Simulation summary

crystal  symmetry  method  Poisson's ratio (Hill average)  longitudinal speed of sound in a polycrystal [km/s]  transverse speed of sound in a polycrystal [km/s]  elastic Debye temperature [K]
Nb3Zn  Pm-3n  SevenNet-0 (machine-learned potential)  0.414  4.801  1.837  239.9